Within r2SCAN+rVV10, NbSeS (P-3m1) is found to have a formation energy per atom of -1.12 eV per atom.
Within r2SCAN+rVV10, γ-MgH2 (Pbcn) is found to have a formation energy per atom of -0.28 eV per atom. Measurements on MgH2 (rutile type, P42/mnm) find a formation enthalpy of -74.5 kJ/mol (298 K).
Ba3Sr4O7 (R-3m) was studied in HSE06, where its formation energy per atom equals -2.65 eV per atom.
In5SnSb3Te (P1) was studied in HSE06, where its formation energy per atom equals -0.22 eV per atom.
Y3BiO7 (Cmcm) was studied in r2SCAN, where its formation energy per atom equals -2.99 eV per atom.
Th2C (Fd-3m) was studied in r2SCAN, where its formation energy per atom equals -0.25 eV per atom.
SiTe (silicon monotelluride) (R3m) was studied in r2SCAN+rVV10, where its formation energy per atom equals 0.24 eV per atom.
Within r2SCAN, VNb2C2 (C2/c) is found to have a formation energy per atom of -0.59 eV per atom.
Nb2TiUO10 (Fddd) was studied in r2SCAN, where its formation energy per atom equals -3.10 eV per atom.
ordered Hf0.25Zr0.75N (P-3m1) was studied in revTPSS, where its formation energy per atom equals -1.88 eV per atom.
Nb4Ra5O15 (P-3m1) was studied in r2SCAN, where its formation energy per atom equals -3.12 eV per atom.
Within r2SCAN, CuCo5 (Amm2) is found to have a formation energy per atom of 0.08 eV per atom.
Within r2SCAN, Zr7Te (Fm-3m) is found to have a formation energy per atom of -0.18 eV per atom.
Within r2SCAN+rVV10, ScSbSe3 (R3m) is found to have a formation energy per atom of -1.09 eV per atom.
Sc2GeSe (R-3m) was studied in r2SCAN, where its formation energy per atom equals -1.42 eV per atom.
In3Pd4Ca2 (C2/m) was studied in r2SCAN, where its formation energy per atom equals -0.67 eV per atom.
InBiTe2 (R-3m) was studied in r2SCAN+rVV10, where its formation energy per atom equals -0.29 eV per atom.
Cu2Pd6Mg (P4_2/mnm) was studied in r2SCAN, where its formation energy per atom equals -0.25 eV per atom.
Within r2SCAN, LiSc2O3 (Cmmm) is found to have a formation energy per atom of -3.21 eV per atom.
Nd3ZnO (I4/mcm) (no spin) was studied in r2SCAN, where its formation energy per atom equals -1.35 eV per atom.
LaVO4 (lanthanum vanadate) (P2_1/c) was studied in r2SCAN, where its formation energy per atom equals -3.28 eV per atom.
Within r2SCAN, UThC2 (R-3m) is found to have a formation energy per atom of -0.36 eV per atom.
Within r2SCAN+U, V13ZnO18 (P1) is found to have a formation energy per atom of -2.28 eV per atom.
Within r2SCAN, MoYBa2O6 (Fm-3m) is found to have a formation energy per atom of -3.08 eV per atom.